First-principles data

[PBEsol] Si: silicon with 1 Au, 2 C and 2 H added, and 2 Si removed, structure 77cda6: total energy change from the initial state = 0.69 eV
[PBEsol] SiC: 4H-SiC with 3 C added, in charge state +1, structure 86a50b: total energy change from the initial state = -4.27 eV
[PBEsol] HfO2: monoclinic HfO2 with 1 C and 2 N added, and 2 O removed, structure 74b7f8: total energy change from the initial state = -0.21 eV
[PBEsol] GaN: the GaN(10−10) surface with 2 N and 4 H added, structure 37fbbc: total energy change from the initial state = -6.49 eV
[PBEsol] SiO2: α-quartz with 1 Al, 1 N and 1 H added, and 2 O and 1 Si removed, in charge state +2, structure d4346d: total energy change from the initial state = -0.47 eV